DFT results

Formula & Symmetry & Functional & Remark & Result \\
\hline
rock-salt lanthanum arsenide & - & MACE-MPA-0 (machine-learned potential) & - & shear modulus (Hill average) 42.79 GPa; Young's modulus (Hill average) 104.4 GPa; elastic constant C11 145.5 GPa; elastic constant C12 20.31 GPa; elastic constant C44 33.03 GPa \\
SnSiC$_2$ & #186 & DFT (PBE) & - & shear modulus (Hill average) 115.5 GPa; Young's modulus (Hill average) 278.7 GPa; elastic constant C11 319.2 GPa; elastic constant C12 86.56 GPa; elastic constant C13 56.21 GPa \\
Ni$_3$Au$_3$Sn$_2$ & #6 & DFT (PBEsol) & - & density of states within about 0.2 eV of the Fermi level 0.481 states/eV per atom \\
tetragonal europium titanate & - & DFT (LDA) & doubtful & density of states within about 0.2 eV of the Fermi level 0.762 states/eV per atom; spin polarisation near the Fermi level 71.28 % \\